First-principles data

Within PBEsol ΔSCF on r2SCAN+rVV10 geometries, a Si atom (in H8NSi3; bonded to 3 H and N; Si-N 1.77 Å) of reacted trisilylamine (split into H8NSi3 (on O and Zn) and H (on Ga)) on clean amorphous InGaZnO₄ (coverage 0.86 per nm²) (remark: not checked against measurements; one small patch, and a learned potential made the glass; other products may be lower) is found to have a Si 2p3/2 XPS chemical shift vs. the Si atom bonded to 3 H and N in the free SiH₃(NSi₂H₆) molecule of 0.33 eV. Within r2SCAN+rVV10//rev-vdW-DF2, N adatom overlayer on Ru(10-11) (0.93 nm² cell) is found to have a mean energy of formation per adsorbate from N₂(g) at 1.1 per nm² of -1.31 eV, a mean energy of formation per adsorbate from N₂(g) at 4.3 per nm² of -1.16 eV, a mean energy of formation per adsorbate from N₂(g) at 7.6 per nm² of -0.93 eV, a mean energy of formation per adsorbate from N₂(g) at 8.6 per nm² of -0.87 eV, a mean energy of formation per adsorbate from N₂(g) at 9.7 per nm² of -0.71 eV and a mean energy of formation per adsorbate from N₂(g) at 11.9 per nm² of -0.38 eV. Within r2SCAN ΔSCF, the P–F complex (P_Si–F_O) in α-quartz silica (charge 0, atom: P with 3 O at 1.60 to 1.64 Å, part of the defect) (remark: such values missed their lab check, which had only other elements) is found to have a P 2p core-level shift with respect to P_Si in the +1 charge state of -4.24 eV, an initial-state component of the P 2p XPS chemical shift, referenced to phosphorus substituting for silicon in the +1 charge state of -4.09 eV and a final-state component of the P 2p CLS (vs. P_Si with q = +1) of -0.15 eV. Within r2SCAN meta-GGA, the N–Ti complex (Nᵢ–Ti_Hf) in monoclinic hafnium oxide (#14) (in its lowest form at each charge) (remark: not checked against measurements) is found to have a relaxation volume (charge state +1, electron reservoir at the VBM) of -3.1 Å³, a V_rel (q = +1, EF = CBM) of -2.2 Å³, a rate of change of the formation energy with equibiaxial tensile strain in (001), charge +1, Fermi level at the top of the valence band of 10 meV/% and a formation energy strain slope, uniaxial tension ∥ [100], q = +1, EF − E_VBM = 0 of 45 meV/%.